First-principles data

| Formula | System | Theory | Remark | C_Q (e²qQ/h) of ⁷¹Ga [MHz] |
|---|---|---|---|---|
| a-GaZnO (Ga:Zn = 5:1) | Ga atom (bonded to 4 O; 2.11 Å from the defect) at an O vacancy holding one H (charge +1; as H on metal; the missing O was bonded to 3 Ga; nearest metals Ga at 1.8 Å, Ga at 2.1 Å, Ga at 2.9 Å, Ga at 3.1 Å and Ga at 3.7 Å) | HSE06 on r2SCAN geometries | such values missed their lab check; a learned potential made the glass; includes a lasting rearrangement of the glass | 32.6 |